According to DFT (PBE), the (11$\bar{2}$0) facet of ordered Cd$_{0.5}$Zn$_{0.5}$S$_{0.5}$Se$_{0.5}$ in P3m1, trigonal (8.2 Å thin film) has an average nearest-neighbor distance of 2.397 Å, a geometric slab thickness excluding atomic radii of 6.578 Å and a minimum nearest-neighbour distance of 2.270 Å.
At the DFT (r2SCAN) level, the (110) surface of zinc-blende AlP in F-43m (9.7 Å film) shows an average nearest-neighbor distance of 2.342 Å, a geometric slab thickness excluding atomic radii of 8.081 Å and a minimum nearest-neighbour distance of 2.313 Å.
According to DFT (PBEsol), the (001) facet of MgCuAl$_2$ in Cmcm, orthorhombic (10.6 Å thin film) has an average nearest-neighbor distance of 2.525 Å, a geometric slab thickness excluding atomic radii of 9.748 Å and a minimum nearest-neighbour distance of 2.465 Å.
According to DFT (PBE), the (100) facet of RhGe in Pnma, orthorhombic (11.4 Å thin film) has an average nearest-neighbor distance of 2.472 Å, a geometric slab thickness excluding atomic radii of 10.44 Å and a minimum nearest-neighbour distance of 2.440 Å.
At the DFT (PBE) level, the (10$\bar{1}$0) facet of VMoAs$_2$ in P$\bar{3}$m1, trigonal (8.6 Å thin film) shows an average nearest-neighbor distance of 2.453 Å, a geometric slab thickness excluding atomic radii of 7.750 Å and a minimum nearest-neighbour distance of 2.380 Å.
According to DFT (PBEsol), the (11$\bar{2}$0) facet of MnHgSeTe in P3m1, trigonal (6.6 Å thin film) (remark: not the ground state) has an average nearest-neighbor distance of 2.539 Å, a geometric slab thickness excluding atomic radii of 4.764 Å and a minimum nearest-neighbour distance of 2.422 Å.
According to DFT (PBEsol), the (100) facet of TaAsP in C2/m, monoclinic (4.0 Å thin film) has an average nearest-neighbor distance of 2.511 Å, a geometric slab thickness excluding atomic radii of 3.160 Å and a minimum nearest-neighbour distance of 2.428 Å.
At the DFT (r2SCAN) level, the (010) surface of Al2InGa3Sb6 in Cm (19.7 Å film) shows an average nearest-neighbor distance of 2.667 Å, a geometric slab thickness excluding atomic radii of 18.49 Å and a minimum nearest-neighbour distance of 2.632 Å.